DFT results

[CCSD(T)//ωB97X-D3(BJ)] the gas-phase ligand exchange WF6 + AlH3 → WHF5 + AlH2F (remark: not checked against measurements; its basis overbinds saddles with such heavy atoms, so the barrier is probably too low): TS enthalpy at 298 K relative to separated reactants (singlet pathway, step 2 of 2) = -60.7 kJ/mol
[PW6B95-D3(BJ)//ωB97X-D3(BJ)] metathesis reaction HfCl4 + Zn(C2H5)2 → Hf(C2H5)Cl3 + Zn(C2H5)Cl in the gas phase (remark: not checked against measurements; the saddle lies below the separated products; part of the path wasn't followed, so the barrier may be higher): enthalpy of the singlet transition state relative to the separated reactants at 298 K = -31.8 kJ/mol